Within MACE-MPA-0 (machine-learned potential), tetragonal Pt8Mg (space group #139) (remark: without LO-TO splitting) is found to have a top zone-centre optical mode of 275 cm⁻¹.
monoclinic Ag2PtTi (space group #11) was studied in r²SCAN+rVV10, where its E_form equals -0.35 eV per atom.
tetragonal AgGdMg2 (space group #139) was studied in r2SCAN, where its E_form equals -0.06 eV per atom.
monoclinic WAs4 (space group #15) was studied in PBEsol, where its mean atomic volume equals 19.5 Å3/atom.
tetragonal HgMgGe2P4 (space group #82) was studied in HSE06, where its computed band gap E_g equals 1.89 eV.
Within r2SCAN, FeNi8Ag2 (space group C2/m) is found to have a density of states N(E) averaged over approximately E_F ± 0.4 eV of 0.849 states/eV per atom, a spin polarization near the Fermi level of -65.88 % and a largest local magnetic moment (spin contribution) of 3.108 μ_B.
Within TASK, tetragonal HgCdMg2Te4 (space group #82) is found to have a computed lowest direct band-gap energy E_dir of 2.298 eV.
Within r²SCAN+D3(BJ), monoclinic BiCdI (space group #11) is found to have a lowest zone-center optical phonon frequency (negative if imaginary) of 27.98 cm⁻¹.